- BaPbSn2O6 (#38), (001) biaxial strain, ε = +0.5%: GGA-PBEsol electron effective mass 0.35 electron masses
- TiCu2Al (Fm-3m): SOGGA formation energy -0.32 eV per atom